Calculated properties

Formula	Method	Remark	Result
Si0.875Ge0.125/Si0.5625Ge0.4375 on Si0.75Ge0.25(001)	HSE06+SOC	-	CBM of Si₀.₅₆₂₅Ge₀.₄₃₇₅ relative to Si₀.₈₇₅Ge₀.₁₂₅ 0.208 eV; VBM of Si₀.₈₇₅Ge₀.₁₂₅ relative to Si₀.₅₆₂₅Ge₀.₄₃₇₅ -0.269 eV; theoretical energy gap of Si₀.₈₇₅Ge₀.₁₂₅ 0.997 eV; theoretical energy gap of Si₀.₅₆₂₅Ge₀.₄₃₇₅ 0.936 eV
In₀.₆₈₇₅Al₀.₃₁₂₅As₀.₅₆₂₅P₀.₄₃₇₅/In₀.₆₂₅Al₀.₃₇₅As₀.₇₅P₀.₂₅ heterostructure, coherently strained to (001)-oriented InP	HSE06+SOC	-	CBM of In₀.₆₂₅Al₀.₃₇₅As₀.₇₅P₀.₂₅ relative to In₀.₆₈₇₅Al₀.₃₁₂₅As₀.₅₆₂₅P₀.₄₃₇₅ 0.005 eV; VBM of In₀.₆₈₇₅Al₀.₃₁₂₅As₀.₅₆₂₅P₀.₄₃₇₅ relative to In₀.₆₂₅Al₀.₃₇₅As₀.₇₅P₀.₂₅ -0.032 eV; theoretical energy gap of In₀.₆₈₇₅Al₀.₃₁₂₅As₀.₅₆₂₅P₀.₄₃₇₅ 1.395 eV; theoretical energy gap of In₀.₆₂₅Al₀.₃₇₅As₀.₇₅P₀.₂₅ 1.369 eV
Al₀.₅₆₂₅Ga₀.₄₃₇₅As₀.₈₁₂₅Sb₀.₁₈₇₅/Ge heterostructure, coherently strained to (110)-oriented Ge	HSE06+SOC	this method failed a lab check: barrier for electrons	CBM of Ge relative to Al₀.₅₆₂₅Ga₀.₄₃₇₅As₀.₈₁₂₅Sb₀.₁₈₇₅ -0.133 eV
In₀.₆₈₇₅Al₀.₃₁₂₅P₀.₇₅Sb₀.₂₅/InₓAl₁₋ₓAs (x = 0.875) heterostructure, coherently strained to (001)-oriented In₀.₇₅Al₀.₂₅As	HSE06+SOC	-	CBM of In₀.₈₇₅Al₀.₁₂₅As relative to In₀.₆₈₇₅Al₀.₃₁₂₅P₀.₇₅Sb₀.₂₅ -0.619 eV; VBM of In₀.₆₈₇₅Al₀.₃₁₂₅P₀.₇₅Sb₀.₂₅ relative to In₀.₈₇₅Al₀.₁₂₅As -0.003 eV; theoretical energy gap of In₀.₆₈₇₅Al₀.₃₁₂₅P₀.₇₅Sb₀.₂₅ 1.203 eV; theoretical energy gap of In₀.₈₇₅Al₀.₁₂₅As 0.581 eV